Within r²SCAN+rVV10, P6/mmm YSi2(10-10) on P21/c As2Se3(010) (remark: this method failed a lab check: work of separation) is found to have a work of separation of 0.37 J/m².
Within r²SCAN+rVV10, the ScPt<sub>3</sub>(100)/InGaN<sub>2</sub>(100) [wurtzite (11-20)] interface (remark: this method failed a lab check: work of separation) is found to have a work of separation of 3.57 J/m².
Within r²SCAN+rVV10, Pmmn Ag3Sn(001) on Pm-3m HfRu(100) is found to have a work of separation of 2.94 J/m², a shortest distance across of 2.57 Å and a contact potential of 0.43 eV.
P4/mmm FePt(100) on Pm-3n Nb3Te(110) was studied in r²SCAN+rVV10, where its work of separation equals 4.88 J/m², its shortest distance across equals 2.62 Å and its contact potential equals 1.37 eV.
Within r²SCAN+rVV10, the cubic GaN(100)/Cu<sub>2</sub>CdGeTe<sub>4</sub>(001) interface is found to have a work of separation of 1.61 J/m², a shortest distance across of 1.86 Å and an interface dipole of 0.28 eV.
Within r²SCAN+rVV10, a Rh(111)/MnP-structured PtSi(011) stack (remark: this method failed its lab check) is found to have a work of separation of 3.82 J/m², a work of adhesion (at most twice the metal's surface energy) of 3.82 J/m² and a contact angle of 64 degrees.
Within r²SCAN+rVV10, the TiO<sub>2</sub>(110) (P4<sub>2</sub>/mnm)/MgF<sub>2</sub>(110) interface is found to have a work of separation of 1.74 J/m², a shortest distance across of 2.03 Å and an interface dipole of -0.42 eV.
Fd-3m PrPt2(111) on Cmcm Al2TiO5(010) was studied in r²SCAN+rVV10 (remark: this method failed a lab check: work of separation), where its work of separation equals 1.49 J/m².
Within r²SCAN+rVV10, a Pt(111)/sinoite-structured Si<sub>2</sub>N<sub>2</sub>O(110) stack (remark: this method failed its lab check) is found to have a work of separation of 1.94 J/m², a work of adhesion (at most twice the metal's surface energy) of 1.94 J/m² and a contact angle of 94 degrees.
Within r²SCAN+rVV10, the ZrB<sub>2</sub>(10-11)/Si<sub>2</sub>N<sub>2</sub>O(010) interface (remark: this method failed a lab check: work of separation) is found to have a work of separation of 2.39 J/m².
Within r²SCAN+rVV10, the CoGa(110)/GaP(110) interface (remark: this method failed a lab check: work of separation) is found to have a work of separation of 1.58 J/m².
P-4m2 AlInAs2(100) [zincblende (110)] on Pbcn Rh2S3(100) was studied in r²SCAN+rVV10, where its work of separation equals 1.29 J/m², its shortest distance across equals 2.29 Å and its interface dipole equals -0.31 eV.
the TaSe<sub>3</sub>(10-2)/LaCuO<sub>2</sub>(01-12) interface was studied in r²SCAN+rVV10 (remark: this method failed a lab check: work of separation), where its work of separation equals 0.23 J/m².
the NdHg(110)/Cu<sub>2</sub>GeS<sub>3</sub>(010) interface was studied in r²SCAN+rVV10 (remark: this method failed a lab check: work of separation), where its work of separation equals 2.16 J/m².
the BaAg<sub>5</sub>(0001)/YPt<sub>3</sub>(111) interface was studied in r²SCAN+rVV10, where its work of separation equals 2.60 J/m², its shortest distance across equals 2.72 Å and its contact potential equals -0.19 eV.
Within r²SCAN+rVV10, the LaN(100)/SrSiO<sub>3</sub>(100) interface is found to have a work of separation of 0.61 J/m², a shortest distance across of 2.59 Å and an interface dipole of 0.88 eV.